First-principles data

According to DFT-r2SCAN, Hf6N (P-31m) has an average Bader volume per Hf atom of 21.0 Å^3 and an average Bader volume per N atom of 11.6 Å^3. At the DFT-r2SCAN level, BaMgPdAu (R3m) shows an average Bader volume per Ba atom of 29.3 Å^3, an average Bader volume per Mg atom of 8.3 Å^3, an average Bader volume per Pd atom of 32.0 Å^3 and an average Bader volume per Au atom of 34.6 Å^3. At the DFT-r2SCAN level, FrNaF2 (P4/nmm) shows an average Bader volume per Fr atom of 38.9 Å^3, an average Bader volume per Na atom of 8.1 Å^3 and an average Bader volume per F atom of 17.4 Å^3. At the DFT-r2SCAN level, LaCo3Cu2 (P6/mmm) shows an average Bader volume per La atom of 19.8 Å^3, an average Bader volume per Co atom of 14.3 Å^3 and an average Bader volume per Cu atom of 13.3 Å^3. According to DFT-r2SCAN, Eu5SiO4Cl6 (C2/c) has an average Bader volume per Eu atom of 19.6 Å^3, an average Bader volume per Si atom of 2.8 Å^3, an average Bader volume per O atom of 15.7 Å^3 and an average Bader volume per Cl atom of 28.7 Å^3. At the DFT-r2SCAN level, Zr6Zn2In (Immm) shows an average Bader volume per Zr atom of 20.0 Å^3, an average Bader volume per Zn atom of 21.5 Å^3 and an average Bader volume per In atom of 28.7 Å^3. At the DFT-r2SCAN level, Ru3Zn (P-6m2) shows an average Bader volume per Ru atom of 14.1 Å^3 and an average Bader volume per Zn atom of 12.1 Å^3. At the DFT-r2SCAN level, Ni3In2S2 (R-3m) shows an average Bader volume per Ni atom of 12.2 Å^3, an average Bader volume per In atom of 18.4 Å^3 and an average Bader volume per S atom of 19.5 Å^3. According to r2SCAN+rVV10, Fr6RaCl8 (Fm-3m) has an average Bader volume per Fr atom of 44.8 Å^3, an average Bader volume per Ra atom of 32.0 Å^3 and an average Bader volume per Cl atom of 39.2 Å^3. At the r2SCAN+rVV10 level, Ca5AgCl12 (C2/m) shows an average Bader volume per Ag atom of 17.1 Å^3, an average Bader volume per Ca atom of 13.2 Å^3 and an average Bader volume per Cl atom of 33.0 Å^3. According to DFT-r2SCAN, La6Rh2C (P2_1/c) has an average Bader volume per La atom of 28.0 Å^3, an average Bader volume per Rh atom of 33.5 Å^3 and an average Bader volume per C atom of 17.5 Å^3. At the DFT-r2SCAN level, BaPt2Zn4 (P4_2/mnm) shows an average Bader volume per Ba atom of 23.1 Å^3, an average Bader volume per Pt atom of 24.5 Å^3 and an average Bader volume per Zn atom of 14.3 Å^3. According to r2SCAN+U+rVV10, rhombohedral CrBr3 has an average Bader volume per Cr atom of 10.1 Å^3 and an average Bader volume per Br atom of 32.1 Å^3. According to r2SCAN+rVV10, AgBSe2 (Cm) has an average Bader volume per Ag atom of 23.3 Å^3, an average Bader volume per B atom of 7.5 Å^3 and an average Bader volume per Se atom of 31.3 Å^3. At the DFT-r2SCAN level, Ni7GaSi2 (I4/mmm) shows an average Bader volume per Ni atom of 12.0 Å^3, an average Bader volume per Ga atom of 11.5 Å^3 and an average Bader volume per Si atom of 10.5 Å^3. According to DFT-r2SCAN, CuCdF6 (R-3) has an average Bader volume per Cu atom of 6.4 Å^3, an average Bader volume per Cd atom of 13.8 Å^3 and an average Bader volume per F atom of 13.7 Å^3. At the DFT-r2SCAN level, NaMgCoH6 (F-43m) shows an average Bader volume per Na atom of 7.5 Å^3, an average Bader volume per Mg atom of 6.0 Å^3, an average Bader volume per Co atom of 11.3 Å^3 and an average Bader volume per H atom of 7.6 Å^3. According to DFT-r2SCAN, ScFeZn (Imma) has an average Bader volume per Sc atom of 11.9 Å^3, an average Bader volume per Fe atom of 17.6 Å^3 and an average Bader volume per Zn atom of 17.6 Å^3. At the DFT-r2SCAN level, SrCa2MgPd (P4/mmm) shows an average Bader volume per Sr atom of 32.9 Å^3, an average Bader volume per Ca atom of 20.1 Å^3, an average Bader volume per Mg atom of 21.9 Å^3 and an average Bader volume per Pd atom of 67.4 Å^3. At the r2SCAN+U level, SrCa7Mn5Ti3O22 (P1) shows an average Bader volume per Sr atom of 15.5 Å^3, an average Bader volume per Ca atom of 11.7 Å^3, an average Bader volume per Mn atom of 8.4 Å^3, an average Bader volume per Ti atom of 7.2 Å^3 and an average Bader volume per O atom of 13.0 Å^3. At the r2SCAN+rVV10 level, Sr2Sb (I4/mmm) shows an average Bader volume per Sr atom of 23.8 Å^3 and an average Bader volume per Sb atom of 59.3 Å^3. At the r2SCAN+rVV10 level, C12H14N2O4Zn (P-1) shows an average Bader volume per N atom of 11.8 Å^3, an average Bader volume per H atom of 6.3 Å^3, an average Bader volume per Zn atom of 10.3 Å^3, an average Bader volume per C atom of 9.4 Å^3 and an average Bader volume per O atom of 15.3 Å^3. According to DFT-r2SCAN, MgNiPt2 (I4/mmm) has an average Bader volume per Mg atom of 4.8 Å^3, an average Bader volume per Ni atom of 11.6 Å^3 and an average Bader volume per Pt atom of 20.3 Å^3. According to r2SCAN+U, Sr6Co5O15 (C2) has an average Bader volume per Sr atom of 16.2 Å^3, an average Bader volume per Co atom of 7.1 Å^3 and an average Bader volume per O atom of 12.9 Å^3.